[r²SCAN] amorphous Ga-Zn oxide (Ga:Zn = 1:1), 13 O atoms (those within 4 Å of the defect) at an O vacancy holding one H (charge -1; as H on metal; the missing O was bonded to 1 Ga and 2 Zn; nearest metals Zn at 1.5 Å, Zn at 2.1 Å, Ga at 2.7 Å, Ga at 2.9 Å and Ga at 3.4 Å) (remark: not checked against measurements; a learned potential made the glass; metals trap two of the electrons; without the cell's charged background, about 0.2 eV higher per unit of positive charge): mean initial-state ΔE_B(O 1s) relative to the same atoms with no defect = -0.20 eV
[r²SCAN] amorphous In-Ga-Zn-O (In:Ga:Zn = 5:1:6), 10 non-hydroxyl O atoms (those within 4 Å of the defect) at interstitial H (charge -1; as a hydroxyl; nearest metals Zn at 2.4 Å, In at 2.4 Å, Zn at 2.4 Å, In at 2.5 Å and Zn at 2.9 Å) (remark: not checked against measurements; a learned potential made the glass; the structure isn't a minimum in HSE06; it may ionize in a larger cell; metals trap two of the electrons, and in HSE06 such forms are almost never as stable as charge +1; without the cell's charged background, about 0.2 eV higher per unit of positive charge): mean initial-state ΔE_B(O 1s) relative to the same atoms with no defect = 0.04 eV
[r²SCAN] a-InGaZnO4, 15 O atoms (those within 4 Å of the defect) at an O vacancy holding one H (charge -1; as H on metal; the missing O was bonded to 3 In and 1 Zn; nearest metals In at 2.1 Å, In at 2.1 Å, In at 2.4 Å, Zn at 2.4 Å and Zn at 3.0 Å) (remark: not checked against measurements; a learned potential made the glass; it may ionize in a larger cell; metals trap two of the electrons, and in HSE06 such forms are almost never as stable as charge +1; without the cell's charged background, about 0.2 eV higher per unit of positive charge): mean initial-state ΔE_B(O 1s) relative to the same atoms with no defect = -0.09 eV
[PBEsol on HSE06 geometries] bilayer of a-Al2O3 on top of a-InGa3Zn2O8, model's 2 O atoms bonded to two Al, one Ga and one Zn in the amorphous Al2O3 in a stack (remark: atoms' shifts narrowly missed their lab check; one small model of the interface): average initial-state O 1s core-level shift relative to the mean binding energy inside the amorphous Al2O3 = 0.87 eV, minimum initial-state O 1s core-level shift relative to the mean line inside the amorphous Al2O3 = 0.73 eV, highest initial-state O 1s CLS from the average line in the interior of the amorphous Al2O3 = 1.01 eV
[r²SCAN] amorphous In-Ga-Zn-O (In:Ga:Zn = 3:2:1), 10 O atoms (those within 4 Å of the defect) at interstitial H (charge -1; as H on metal; nearest metals Ga at 1.6 Å, Zn at 1.8 Å, Ga at 2.9 Å, Ga at 3.2 Å and In at 3.4 Å) (remark: not checked against measurements; a learned potential made the glass; usually not the lowest form at this charge; without the cell's charged background, about 0.2 eV higher per unit of positive charge): mean initial-state ΔE_B(O 1s) relative to the same atoms with no defect = -0.15 eV
[r²SCAN] a-Ga2O3, 12 O atoms (those within 4 Å of the defect) at an O vacancy holding one H (charge +1; as H on metal; the missing O was bonded to 3 Ga; nearest metals Ga at 1.7 Å, Ga at 2.1 Å, Ga at 2.3 Å, Ga at 3.3 Å and Ga at 3.3 Å) (remark: not checked against measurements; a learned potential made the glass; without the cell's charged background, about 0.2 eV higher per unit of positive charge): mean initial-state ΔE_B(O 1s) relative to the same atoms with no defect = -0.04 eV
[r²SCAN] amorphous In-Ga-Zn-O (In:Ga:Zn = 2:1:3), 14 O atoms (those within 4 Å of the defect) at an O vacancy holding two H (charge 0; as two H on metals; the missing O was bonded to 3 In and 1 Zn; nearest metals In at 2.0 Å, Zn at 2.3 Å, In at 2.5 Å, In at 2.5 Å and Zn at 2.6 Å) (remark: not checked against measurements; a learned potential made the glass): mean initial-state ΔE_B(O 1s) relative to the same atoms with no defect = 0.02 eV
[r²SCAN] amorphous In-Ga-Zn-O (In:Ga:Zn = 1:4:1), 9 non-hydroxyl O atoms (those within 4 Å of the defect) at interstitial H (charge -1; as a hydroxyl; nearest metals In at 2.4 Å, Ga at 2.5 Å, Ga at 2.7 Å, In at 2.8 Å and In at 2.8 Å) (remark: not checked against measurements; a learned potential made the glass; metals trap two of the electrons, and in HSE06 such forms are almost never as stable as charge +1; includes a lasting rearrangement of the glass; without the cell's charged background, about 0.2 eV higher per unit of positive charge): mean initial-state ΔE_B(O 1s) relative to the same atoms with no defect = -0.06 eV
[r²SCAN] amorphous In-Ga-Zn-O (In:Ga:Zn = 1:1:4), 12 O atoms (those within 4 Å of the defect) at interstitial H (charge -1; as H on metal; nearest metals Zn at 1.9 Å, In at 1.9 Å, Zn at 2.2 Å, Zn at 2.5 Å and Zn at 3.2 Å) (remark: not checked against measurements; a learned potential made the glass; usually not the lowest form at this charge; includes a lasting rearrangement of the glass; without the cell's charged background, about 0.2 eV higher per unit of positive charge): mean initial-state ΔE_B(O 1s) relative to the same atoms with no defect = -0.18 eV
[r²SCAN] amorphous In-Zn oxide (In:Zn = 1:1), 12 O atoms (those within 4 Å of the defect) at an O vacancy holding one H (charge +1; as H on metal; the missing O was bonded to 2 In and 2 Zn; nearest metals Zn at 1.9 Å, In at 2.1 Å, Zn at 2.6 Å, In at 3.0 Å and In at 3.6 Å) (remark: not checked against measurements; a learned potential made the glass; without the cell's charged background, about 0.2 eV higher per unit of positive charge): mean initial-state ΔE_B(O 1s) relative to the same atoms with no defect = -0.01 eV
[r²SCAN] In-Zn-O in the amorphous phase (In:Zn at. ratio 1:3), 13 O atoms (those within 4 Å of the defect) at an O vacancy (charge 0; the missing O was bonded to 2 In and 1 Zn; nearest metals Zn at 1.2 Å, In at 1.9 Å, In at 2.1 Å, Zn at 3.2 Å and Zn at 3.4 Å) (remark: not checked against measurements; a learned potential made the glass): mean initial-state ΔE_B(O 1s) relative to the same atoms with no defect = 0.12 eV
[r²SCAN] amorphous In-Ga-Zn-O (In:Ga:Zn = 2:3:1), 10 non-hydroxyl O atoms (those within 4 Å of the defect) at interstitial H (charge -1; as a hydroxyl; nearest metals Ga at 2.4 Å, Ga at 2.8 Å, Zn at 2.8 Å, In at 2.9 Å and In at 3.1 Å) (remark: not checked against measurements; a learned potential made the glass; it may ionize in a larger cell; metals trap two of the electrons, and in HSE06 such forms are almost never as stable as charge +1; includes a lasting rearrangement of the glass; without the cell's charged background, about 0.2 eV higher per unit of positive charge): mean initial-state ΔE_B(O 1s) relative to the same atoms with no defect = -0.04 eV